Calculated properties

1. In₂GaAlO₆ [P6̄m2]: PBEsol+D3(BJ) computed band gap 1.74 eV
2. sodium sulfhydrate (NaHS) [I4/m], under biaxial strain of -2.4% in the (001) plane: GW (G0W0@r2SCAN) computed band gap 5.00 eV
3. pyrochlore calcium pyrotantalate: PBEsol computed band gap 2.42 eV
4. tellurium(IV) oxide (TeO₂) [P2₁2₁2₁]: r²SCAN computed band gap 3.46 eV; vs expt.: TeO2 (amorphous): optical gap = 3.79 eV (UV optical absorption)
5. BaPtNiAs₂ [I4̄m2]: HSEsol+SOC computed band gap 0.00 eV
6. Ca2Cu2SiGe [P-6m2], on the lattice of Ca2Zn2SiGe: PBEsol computed band gap 0.00 eV
7. Lu₂CCl₂ [R3̄m], under an applied pressure of 1.5 GPa: HSE06+D3(BJ) computed band gap 1.66 eV
8. Y₄PNS₂ [P2/m]: rev-vdW-DF2 computed band gap 0.00 eV
9. LuScTe₂BrCl [Pmm2], under biaxial strain of +3% in the (001) plane: rVV10 computed band gap 0.69 eV
10. Sr₆ZrO₈ [Fm3̄m], +1.5% uniaxial deformation along [111]: HSE06 computed band gap 5.24 eV
11. AsTe₂ [C2/m], keeping the SbTe₂ lattice: HISS+SOC computed band gap 0.45 eV
12. KLi₂P [R3̄m]: GW (G0W0@HSE06) computed band gap 1.96 eV
13. Pb3CdS2Se2 [R3m]: revM11 computed band gap 5.80 eV
14. MgMnTeO₆ [P312]: HSE06 (remark: not the ground state) computed band gap 3.98 eV
15. GaNbO4 [I-4], +2% uniaxial strain along [110]: evGW0@PBEsol computed band gap 7.32 eV
16. stannite copper cadmium tin sulphide [I4̄2m], under uniaxial strain of +3.6% in the [100] direction, other dimensions fixed: HSE06 computed band gap 1.09 eV; vs expt.: unstrained Cu2CdSnS4 (I-42m): band gap = 1.41 eV